{"formula": "quartz (SiO2)", "sg": "P3221, trigonal", "case": "C_O–Mg_Si, charge 0, C1 symmetry, atom: the defect's C, with 1 O and 1 Si as neighbours", "xc": "r2SCAN meta-GGA", "remark": "the ground state's spin is unsure", "O–C–Si bond angle [°]": 143}